a-HfO₂/a-InGaZn₄O₇ stack, O vacancy with added H (charge +3; 1.0 Å into the amorphous HfO2 from the interface; nearest its centre are H at 0.0 Å, O at 1.0 Å and O at 1.7 Å) in a stack by PBEsol on HSE06 geometries (remark: atoms' shifts narrowly missed their lab check; one small model of the interface; includes a wider rearrangement of the stack; atoms move off their sites; the passivant doesn't stay bonded at the defect) → defect-induced initial-state Hf 4f core-level shift for one atom 3.2 Å from the defect center 0.08 eV, defect-induced ΔEB(O 1s) (initial state, averaged over 2 atoms 3.4 Å from the defect center, lower of 2 distinct values there) 0.57 eV, defect-induced chemical shift of the oxygen 1s binding energy (initial state, one atom, higher-valued of 2 environments at 3.4 Å from the defect centre) 0.86 eV